Simulation summary

Crystal & Symmetry & Theory & Result \\
\hline
InNb$_4$Te$_8$ & Imm2 & r²SCAN+rVV10 & electric field gradient (EFG) V$_{zz}$ at indium nuclei -2.88 ×10²¹ V/m²; asymmetry parameter η of the In EFG tensor 0.77; size of the In NMR quadrupolar coupling C$_Q$ 53.8 MHz; highest In NQR frequency 8.52 MHz \\
CaGaSi & P6$_3$/mmc & r²SCAN & C$_{abs}$/V of a small sphere in water (400–700 nm) 12 μm²/μm³; C$_{abs}$/V of a small sphere in water (700–1350 nm) 9.3 μm²/μm³ \\
Y$_2$MoRu$_3$ & R$\bar{3}$m & r²SCAN & per-atom electron population of the occupied Y(4d) states 2.0; occupied Y 4d band centre relative to E$_F$ -2.09 eV; per-atom electron population of the occupied Mo(4d) states 5.1; occupied Mo 4d band centre relative to E$_F$ -2.68 eV; per-atom electron population of the occupied Ru(4d) states 7.3; occupied Ru 4d band centre relative to E$_F$ -2.31 eV \\
Ag4In3 & I4/mmm & r²SCAN & per-atom electron population of the occupied Ag(4d) states 9.8; occupied Ag 4d band centre relative to E$_F$ -5.20 eV; per-atom electron population of the occupied In(5s) states 1.3; occupied In 5s band centre relative to E$_F$ -5.42 eV; per-atom electron population of the occupied In(5p) states 2.2; occupied In 5p band centre relative to E$_F$ -3.52 eV \\
KCuPu2S4 & Cmcm & r²SCAN shifted to the HSE06 gap & refractive index along the a axis at 589 nm 3.82; refractive index n$_b$ at 589 nm 2.58; n (E ∥ c, λ = 589 nm) 2.79 \\
NH$_4$Be(NH$_3$)F$_3$·NH$_3$ & P2$_1$2$_1$2$_1$ & HSE06 & calculated VBM–CBM gap 6.96 eV \\
MgVSi$_2$O$_6$ & C2/c & r²SCAN+U & B/G ratio 1.94; v$_l$ 7.84 km s⁻¹; sound velocity v$_T$ (shear mode) 4.33 km s⁻¹; average elastic wave velocity v$_m$ 4.83 km s⁻¹; characteristic Debye temperature Θ 645 K; κ$_L$,min 1.8 W/(m·K) \\
Mg$_2$Au$_2$Bi & P4/mbm & r²SCAN & distance between the nearest magnesium and gold atoms 2.84 angstrom; distance between the nearest gold and bismuth atoms 3.08 angstrom \\